DFT results

## Ca2HfVSb4 (P2/m)
r2SCAN meta-GGA results
lowest q = 0 optical phonon frequency ν_opt (minus sign if imaginary): 55.60 1/cm

## Ta3Pd2Zn (P4mm), on the lattice of Zr3Pd2Zn
r2SCAN meta-GGA results
mean NN distance: 2.802 angstrom
avg. 1NN shell distance (Ta site): 3.082 angstrom

## TaAuCuZn (F-43m)
PET-OMat-S (machine-learned potential) results
compression modulus: 151 GPa

## Sn3Pb5O12 (P1), +0.5% biaxial strain in the (001) plane
MACE-MPA-0 (machine-learned potential) results
E_strained − E_unstrained: 0.353 meV per atom
average in-plane stress (tensile positive): 0.723 GPa

## In3Te2 (C2/m)
HSE06 hybrid DFT results
mean atomic volume: 31.1 Å^3/atom

## Be2PAt (I-42d)
r2SCAN meta-GGA results
static dielectric constant ε0: 11.3

## InGa5Bi6 (P3m1), at 2 GPa
r2SCAN meta-GGA results
cell length a: 4.485 angstrom
unit cell dimension c: 21.85 angstrom
crystal density: 7.491 g/cm3
mean NN distance: 2.723 angstrom
shortest Bi nearest-neighbour distance: 2.705 angstrom
longest center-to-vertex distance in the Bi coordination polyhedron: 2.869 angstrom

## Rb3K3OTe2 (Fmm2)
SevenNet-0 (machine-learned potential) results
mean atomic volume: 36.5 Å^3/atom

## CdAl2SeTe3 (P1)
DFT (PBEsol) results
crystal density: 4.949 g/cm3
mean NN distance: 2.545 angstrom
cell length a: 6.035 angstrom
cell length b: 6.076 angstrom
unit cell dimension c: 7.112 angstrom
average nearest-neighbor distance at the 4-coordinate Cd site: 2.772 angstrom

## CuAl2-type Ta2Ni (I4/mcm), -1.5% biaxial strain in the (001) plane
DFT (PBEsol) results
density of states N(E) averaged over approximately EF ± 0.2 eV: 1.016 states/eV per atom
E_strained − E_unstrained: 9.981 meV per atom
average in-plane stress (tensile positive): -7.013 GPa

## AgSbS (C2/m)
DFT (PBEsol) results
formation energy from the elements: -0.01 eV/atom

## PtNi5 (P2/m)
DFT (PBEsol) results
mean atomic volume: 11.2 Å^3/atom

## Ir2Cu2Pd (C2/m)
r2SCAN meta-GGA results
density of states N(E) averaged over approximately EF ± 0.4 eV: 0.746 states/eV per atom
ω_max(Γ) of the simulation cell: 254.1 1/cm
E_mix (ref. Ir2Pd3 and Ir2Cu3, both R-3m): -43.91 meV per atom

## MgSnSe2 (R-3m)
r²SCAN0 results
computed electronic band gap: 1.44 eV

## LiZn2AlSe4 (I-4)
optB88-vdW results
remark: without LO-TO splitting
highest optical phonon frequency at Γ: 385 1/cm

## LuIrF6 (R-3)
DFT (PBEsol) results
computed minimum direct band gap: 2.249 eV